Calculated properties

crystal, case, theory, remark, O 1s XPS binding energy shift (initial-state approximation) referenced to the mean of all O sites in the defect-free film [eV], "initial-state contribution to the O 1s binding energy shift, referenced to the same atom with no defect present [eV]"
low-density non-crystalline InGaZnO4 (mass density 5.53 g/cm³), "O atom (bonded to 3 In; 3.61 Å from the defect) at interstitial H (charge -1; as a hydroxyl; nearest metals Ga at 2.4 Å, In at 2.6 Å, In at 2.8 Å, Ga at 2.8 Å and In at 2.8 Å)", r2SCAN, "not checked against measurements; a learned potential made the glass; the structure isn't a minimum in HSE06; metals trap two of the electrons, and in HSE06 such forms are almost never as stable as charge +1; includes a lasting rearrangement of the glass; without the cell's charged background, about 0.2 eV higher per unit of positive charge; with the core hole its sign may differ", -0.89, -0.59